DFT results

HSE06 on r2SCAN geometries run on amorphous InGaZnO4 (cooled at 3 K/ps), O atom (bonded to 1 Ga and 2 Zn; 2.77 Å from the defect) at interstitial H (charge -1; as a hydroxyl; nearest metals Ga at 2.2 Å, In at 2.5 Å, Zn at 2.6 Å, Ga at 2.7 Å and Ga at 2.8 Å) (remark: such values missed their lab check; a learned potential made the glass; it may ionize in a larger cell; metals trap two of the electrons, and in HSE06 such forms are almost never as stable as charge +1; includes a lasting rearrangement of the glass) finished: NQCC C_Q for ¹⁷O = 4.48 MHz